[DFT (r2SCAN)] AgNiSe2 [R-3m]: formation energy = -0.22 eV/atom